Calculated properties

interstitial H near the interface of pseudomorphic Al0.25Ga0.75N on GaN(0001) (5.2 Å into the Al0.25Ga0.75N from interface 2, the N face, (000-1), of GaN against Al0.25Ga0.75N, bonded to 1 Ga + 1 N at charge +1, bonded to 3 Ga at charge -1) was studied in HSE06 hybrid DFT (remark: one site in one model; a metastable level; this method missed its lab check; includes rebonding), where its position of the vertical 0 → -1 level above the top of the valence band of GaN equals 3.04 eV, its Franck-Condon relaxation energy in charge state -1 after the vertical transition from 0 equals 1.16 eV, its position of the vertical -1 → 0 level above the top of the valence band of GaN equals 0.94 eV, its Franck-Condon relaxation energy in charge state 0 after the vertical transition from -1 equals 0.94 eV and its configuration coordinate displacement ΔQ for the 0/-1 transition equals 4.0 amu^½ Å.

Within HSE06 hybrid DFT, interstitial H near the interface of Al2O3 on GaN(0001) (0.6 Å into the amorphous Al2O3 from interface 1, the Ga face, (0001), of GaN against Al2O3, bonded to 1 O at charge +1, bonded to 1 Al at charge -1) (remark: one site in one model; a metastable level; its depth differs with its charge; this method missed its lab check; includes rebonding) is found to have a position of the vertical 0 → -1 level above the top of the valence band of GaN of 3.28 eV, a Franck-Condon relaxation energy in charge state -1 after the vertical transition from 0 of 2.19 eV, a position of the vertical -1 → 0 level above the top of the valence band of GaN of -0.16 eV, a Franck-Condon relaxation energy in charge state 0 after the vertical transition from -1 of 1.26 eV and a configuration coordinate displacement ΔQ for the 0/-1 transition of 8.6 amu^½ Å.

interstitial H near SiO₂-covered polar faces of GaN (site in GaN, distance to interface 1 = 5.0 Å, GaN(0001) of Ga polarity next to SiO₂, q = +1: bound to 1 N, q = -1: bound to 3 Ga) was studied in HSE06 hybrid DFT (remark: one site in one model; a metastable level; this method missed its lab check), where its position of the vertical 0 → -1 level above the top of the valence band of GaN equals 2.95 eV, its Franck-Condon relaxation energy in charge state -1 after the vertical transition from 0 equals 1.04 eV, its position of the vertical -1 → 0 level above the top of the valence band of GaN equals 1.05 eV, its Franck-Condon relaxation energy in charge state 0 after the vertical transition from -1 equals 0.86 eV and its configuration coordinate displacement ΔQ for the 0/-1 transition equals 2.2 amu^½ Å.

an N vacancy close to the Si₃N₄/GaN interface for the two polar orientations of GaN (Si₃N₄/GaN interface #1 (Ga-polar, (0001)), 1.5 Å on the amorphous Si₃N₄ side, bonded to 1Ga+2Si) was studied in HSE06 hybrid DFT (remark: one site in one model; a metastable level; the defect moves or rebonds away from this site; this method missed its lab check), where its position of the vertical +1 → 0 level above the top of the valence band of GaN equals 3.69 eV, its Franck-Condon relaxation energy in charge state 0 after the vertical transition from +1 equals 1.11 eV, its position of the vertical 0 → +1 level above the top of the valence band of GaN equals 1.52 eV, its Franck-Condon relaxation energy in charge state +1 after the vertical transition from 0 equals 1.05 eV and its configuration coordinate displacement ΔQ for the +1/0 transition equals 4.3 amu^½ Å.